DFT results

Calculations on Heusler YPd2Pb (Fm-3m) (r2SCAN structure) with HSE06 (remark: the lattice has imaginary phonons at 295 K in one or more functionals) yield a ⟨v_F⟩ of 7.80 ×10⁵ m/s.
With r²SCAN, we obtain for antiperovskite Sc3SnC (r2SCAN structure) a ⟨v_F⟩ of 3.63 ×10⁵ m/s.
Calculations on LaPdSn (P-62m, no. 189) (r2SCAN structure) with GGA-PBEsol yield a ⟨v_F⟩ of 3.90 ×10⁵ m/s.
With HSE06, we obtain for LiMgPdSn (F-43m, no. 216) (r2SCAN structure) a ⟨v_F⟩ of 11.7 ×10⁵ m/s.
Calculations on ZrNi2 (Fd-3m) (r2SCAN structure) with LAK (remark: the lattice has imaginary phonons at 295 K in one or more functionals) yield a ⟨v_F⟩ of 2.57 ×10⁵ m/s.
Calculations on HfGeTe (P4/nmm, no. 129) (r2SCAN structure) with r²SCAN+SOC yield a ⟨v_F⟩ of 7.89 ×10⁵ m/s.
With GGA-PBEsol, we obtain for RhIn3 (P4_2/mnm, no. 136) (r2SCAN structure) a ⟨v_F⟩ of 5.28 ×10⁵ m/s.
With r²SCAN, we obtain for MgAl2 (I4_1/amd, no. 141) (r2SCAN structure) a ⟨v_F⟩ of 12.2 ×10⁵ m/s.
Calculations on Lu3Ir3Ga8 (Immm) (r2SCAN structure, axes a < b < c) with r²SCAN+SOC yield a ⟨v_F⟩ of 4.01 ×10⁵ m/s.
With LAK, we obtain for NbNiGe (Pnma, no. 62) (r2SCAN structure, axes b < a < c) a ⟨v_F⟩ of 2.77 ×10⁵ m/s.
Calculations on C40 tantalum disilicide (P6_222, no. 180) (r2SCAN structure) with HSE06 yield a ⟨v_F⟩ of 6.18 ×10⁵ m/s.
With LAK, we obtain for YRhSi (Pnma, no. 62) (r2SCAN structure, axes b < a < c) a ⟨v_F⟩ of 4.02 ×10⁵ m/s.
Calculations on ullmannite-type PdSbTe (r2SCAN structure) with GGA-PBEsol yield a ⟨v_F⟩ of 5.64 ×10⁵ m/s.
With LAK, we obtain for Bi2PdO4 (I4cm, no. 108) (r2SCAN structure) (remark: it has a gap, or nearly one, in some functional, so may be no metal) a ⟨v_F⟩ of 3.04 ×10⁵ m/s.
Calculations on HfPtGa (P-62c, no. 190) (r2SCAN structure) with LAK yield a ⟨v_F⟩ of 2.75 ×10⁵ m/s.
With HSE06, we obtain for La4C5Cl2 (C2/m, no. 12) (r2SCAN structure, axes b < c < a) a ⟨v_F⟩ of 5.51 ×10⁵ m/s.
Calculations on PbTaS2 (P6_3/mmc, no. 194) (r2SCAN structure) with HSE06 yield a ⟨v_F⟩ of 10.1 ×10⁵ m/s.
Calculations on B2 LaTl (r2SCAN structure) with r²SCAN+SOC yield a ⟨v_F⟩ of 6.09 ×10⁵ m/s.
Calculations on HfOsSi (Ima2, no. 46) (r2SCAN structure, axes c < a < b) with HSE06 yield a ⟨v_F⟩ of 4.60 ×10⁵ m/s.
With GGA-PBEsol, we obtain for C15b ZrCu5 (r2SCAN structure) a ⟨v_F⟩ of 3.63 ×10⁵ m/s.
With HSE06, we obtain for sodium thallide (P6_3/mmc, no. 194) (r2SCAN structure) a ⟨v_F⟩ of 6.13 ×10⁵ m/s.
With GGA-PBEsol, we obtain for hexagonal Mg2Ni (P6222) (r2SCAN structure) a ⟨v_F⟩ of 5.02 ×10⁵ m/s.
With GGA-PBEsol, we obtain for Ca2AgSi3 (Fmmm, no. 69) (r2SCAN structure, axes a < b < c) a ⟨v_F⟩ of 4.61 ×10⁵ m/s.
Calculations on Mg4Ir7As6 (Im-3m, no. 229) (r2SCAN structure) with r²SCAN yield a ⟨v_F⟩ of 3.93 ×10⁵ m/s.